Calculated properties

1. Ti2VC3 (space group P4/mmm): DFT-PBEsol ab-plane electron-phonon resistivity at 300 K 54.12 uOhm cm, phonon-induced electrical resistivity in the c direction at 300 K 36.97 uOhm cm, e-ph coupling constant 0.706, mean free path of electrons at 300 K 3.717 nm
2. Mo2Ru4AgAl (space group R-3m): DFT-r2SCAN (remark: doubtful) ab-plane electron-phonon resistivity at 300 K 64.11 uOhm cm, phonon-induced electrical resistivity in the c direction at 300 K 42.26 uOhm cm, e-ph coupling constant 0.252, mean free path of electrons at 300 K 10.52 nm